Calculated properties

Task: estimate the ωB97M-V//ωB97X-D3(BJ) result for the gas-phase silylation ScCp2Cl + SiH4 → Sc(SiH3)Cp2 + HCl (remark: not checked against measurements).
Answer: 298 K reaction enthalpy 197.6 kJ/mol, molar Gibbs energy change on reaction at 100 °C and a pressure of 1 bar 196.1 kJ/mol, molar Gibbs energy change on reaction at 200 °C and a pressure of 1 bar 196.0 kJ/mol, molar Gibbs energy change on reaction at 300 °C and a pressure of 1 bar 195.8 kJ/mol and molar Gibbs energy change on reaction at 400 °C and a pressure of 1 bar 195.6 kJ/mol

Q: What does ωB97M-V/SMD//B3LYP-D4 with no outer waters give for aqueous-phase [Ge(C2O4)(OH)3(H2O)]− (distorted octahedral, singlet, ligand bound by 2 carboxyl O; ligand, in any protonation state: oxalate)?
A: The net atomic charge of germanium from intrinsic atomic orbitals is 1.70 e, the intrinsic atomic orbital charge on the oxalate ligand is -1.33 e, the intrinsic atomic orbital (IAO) charge of the aqua ligand is 0.15 e, the average OH ligand charge (IAO) is -0.51 e and the q_IAO(most positive H) is 0.429 e.